Calculated properties

crystal & symmetry & case & method & remark & result \\
\hline
ordered In$_{0.75}$Al$_{0.25}$As & P$\bar{4}$3m, cubic & F replacing As (FAs), chemically ordered alloy, growth conditions giving the lowest formation energy, Δμ(F) = -5.05 eV, Δμ(As) = -0.72 eV with respect to elemental F and As & r2SCAN+rVV10 with HSE06 band edges & not checked against measurements & defect formation energy of the +2 charge state for E$_{F}$ at the valence band edge 1.37 eV; defect formation energy of the +1 charge state for E$_{F}$ at the valence band edge 2.00 eV; defect formation energy of the 0 charge state for E$_{F}$ at the valence band edge 2.12 eV; defect formation energy of the -1 charge state for E$_{F}$ at the valence band edge 3.39 eV; defect formation energy of the -2 charge state for E$_{F}$ at the valence band edge 4.74 eV; E$_{form}$ (E$_{F}$ at midgap) 2.12 eV \\
anatase TiO2 & I41/amd & interstitial Ag, in the growth that favours it most, with chemical potentials relative to the elements of 0 eV for Ag & r2SCAN with HSE06 band edges & a lower state may be missing; not checked against measurements & defect formation energy of the +3 charge state for E$_{F}$ at the valence band edge -3.61 eV; defect formation energy of the +2 charge state for E$_{F}$ at the valence band edge -1.93 eV; defect formation energy of the +1 charge state for E$_{F}$ at the valence band edge 0.02 eV; E$_{form}$ (E$_{F}$ at midgap) 1.70 eV \\
beta-trisilicon tetranitride & - & Nb replacing Si (NbSi), under the most favourable growth conditions for the dopant, Δμ_Nb = -1.63 eV and Δμ_Si = -1.6 eV relative to the elemental phases & r2SCAN with HSE06 band edges & not checked against measurements & defect formation energy of the +1 charge state for E$_{F}$ at the valence band edge 0.09 eV; defect formation energy of the 0 charge state for E$_{F}$ at the valence band edge 2.83 eV; defect formation energy of the -1 charge state for E$_{F}$ at the valence band edge 6.88 eV; defect formation energy of the -2 charge state for E$_{F}$ at the valence band edge 12.07 eV; E$_{form}$ (E$_{F}$ at midgap) 2.83 eV \\
ferroelectric orthorhombic zirconium(IV) oxide & - & Re replacing Zr (ReZr), under the most favourable growth conditions for the dopant, Δμ_Re = 0 eV and Δμ_Zr = -6.26 eV relative to the elemental phases & r2SCAN with HSE06 band edges & not checked against measurements & defect formation energy of the +3 charge state for E$_{F}$ at the valence band edge -5.33 eV; defect formation energy of the +2 charge state for E$_{F}$ at the valence band edge -3.62 eV; defect formation energy of the +1 charge state for E$_{F}$ at the valence band edge -1.63 eV; defect formation energy of the 0 charge state for E$_{F}$ at the valence band edge 1.48 eV; defect formation energy of the -1 charge state for E$_{F}$ at the valence band edge 5.65 eV; defect formation energy of the -2 charge state for E$_{F}$ at the valence band edge 10.23 eV \\
wurtzite BeO & P63mc & Zn on Be's site, in the growth that favours it most, with chemical potentials relative to the elements of 0 eV for Zn and -2.67 eV for Be & r2SCAN with HSE06 band edges + a polaron self-interaction correction & not converged with the cell's size; not checked against measurements & defect formation energy of the +1 charge state for E$_{F}$ at the valence band edge 0.20 eV \\
ordered Ge$_{0.25}$Si$_{0.75}$ & P$\bar{4}$m2, tetragonal & Ag replacing Ge (AgGe), chemically ordered alloy, growth conditions giving the lowest formation energy, Δμ(Ag) = 0 eV, Δμ(Ge) = 0 eV with respect to elemental Ag and Ge & r2SCAN with HSE06 band edges & the defect may not keep this charge in a larger cell; not checked against measurements & defect formation energy of the -2 charge state for E$_{F}$ at the valence band edge 4.66 eV \\
bixbyite diindium trioxide & - & Cu at an interstitial site (Cu$_{i}$), optimal growth conditions for doping, Cu at 0 eV on a chemical-potential scale where the pure element is 0 & r2SCAN with HSE06 band edges + a hydrogenic model with r2SCAN's band mass & a lower state may be missing; not checked against measurements & defect formation energy of the 0 charge state for E$_{F}$ at the valence band edge 2.42 eV \\
B-diniobium pentoxide & C2/c, monoclinic & Sn replacing Nb (SnNb), under the most favourable growth conditions for the dopant, Δμ_Sn = -3.41 eV and Δμ_Nb = -7.36 eV relative to the elemental phases & r2SCAN with HSE06 band edges & not checked against measurements & defect formation energy of the +1 charge state for E$_{F}$ at the valence band edge 1.71 eV; defect formation energy of the -1 charge state for E$_{F}$ at the valence band edge 3.15 eV; E$_{form}$ (E$_{F}$ at midgap) 1.12 eV \\
rutile magnesium difluoride & P4$_{2}$/mnm, tetragonal & As replacing F (AsF), under the most favourable growth conditions for the dopant, Δμ_As = -0.06 eV and Δμ_F = -5.12 eV relative to the elemental phases & r2SCAN with HSE06 band edges & not checked against measurements & defect formation energy of the +1 charge state for E$_{F}$ at the valence band edge 0.28 eV; defect formation energy of the 0 charge state for E$_{F}$ at the valence band edge 5.57 eV; defect formation energy of the -1 charge state for E$_{F}$ at the valence band edge 12.43 eV; defect formation energy of the -2 charge state for E$_{F}$ at the valence band edge 20.16 eV; E$_{form}$ (E$_{F}$ at midgap) 5.01 eV \\
C-type scandium sesquioxide & - & As at an interstitial site (As$_{i}$), Δμ$_{i}$ = 0 for all elements, relative to the elemental phases & HSE06 hybrid DFT & a lower state may be missing; the guest may have taken a host atom's site; not checked against measurements & defect formation energy of the -3 charge state for E$_{F}$ at the valence band edge 18.48 eV \\
indium monoarsenide & - & O at an interstitial site (O$_{i}$), optimal growth conditions for doping, O at -2.71 eV on a chemical-potential scale where the pure element is 0 & r2SCAN+rVV10 with HSE06 band edges & a lower state may be missing; not checked against measurements & defect formation energy of the 0 charge state for E$_{F}$ at the valence band edge 1.92 eV; E$_{form}$ (E$_{F}$ at midgap) 1.92 eV \\
α-tin(II) oxide & - & Bi replacing Sn (BiSn), under the most favourable growth conditions for the dopant, Δμ_Bi = 0 eV and Δμ_Sn = 0 eV relative to the elemental phases & r2SCAN+rVV10 with HSE06 band edges & an unsure finite-size correction; not checked against measurements & defect formation energy of the +1 charge state for E$_{F}$ at the valence band edge 1.03 eV; E$_{form}$ (E$_{F}$ at midgap) 1.17 eV \\
2H-moly disulfide & - & K replacing Mo (KMo), Δμ$_{i}$ = 0 for all elements, relative to the elemental phases & HSE06 hybrid DFT & not converged with the cell's size; a hybrid suits this metal reservoir poorly; not checked against measurements & defect formation energy of the 0 charge state for E$_{F}$ at the valence band edge 8.13 eV; defect formation energy of the -1 charge state for E$_{F}$ at the valence band edge 8.41 eV \\
ordered In$_{0.125}$Al$_{0.875}$N & Cm, monoclinic & Cr at an interstitial site (Cr$_{i}$), ordered alloy, Cr chemical potential of -1.55 eV with respect to elemental chromium & r2SCAN with HSE06 band edges & a lower state may be missing; not checked against measurements & defect formation energy of the +1 charge state for E$_{F}$ at the valence band edge 4.93 eV; defect formation energy of the 0 charge state for E$_{F}$ at the valence band edge 9.04 eV \\
α-aluminum(III) oxide & R$\bar{3}$c, rhombohedral & C replacing O (CO), under the most favourable growth conditions for the dopant, Δμ_C = 0 eV and Δμ_O = -5.24 eV relative to the elemental phases & r2SCAN with HSE06 band edges & not checked against measurements & defect formation energy of the +2 charge state for E$_{F}$ at the valence band edge -0.74 eV; defect formation energy of the +1 charge state for E$_{F}$ at the valence band edge 1.95 eV; defect formation energy of the 0 charge state for E$_{F}$ at the valence band edge 4.67 eV; defect formation energy of the -1 charge state for E$_{F}$ at the valence band edge 8.60 eV; defect formation energy of the -2 charge state for E$_{F}$ at the valence band edge 14.44 eV; E$_{form}$ (E$_{F}$ at midgap) 4.54 eV \\
h-boron nitride & - & Ga replacing B (GaB), under the most favourable growth conditions for the dopant, Δμ_Ga = -0.39 eV and Δμ_B = -1.77 eV relative to the elemental phases & r2SCAN+rVV10 with HSE06 band edges + a polaron self-interaction correction & not converged with the cell's size; not checked against measurements & defect formation energy of the +1 charge state for E$_{F}$ at the valence band edge 2.47 eV \\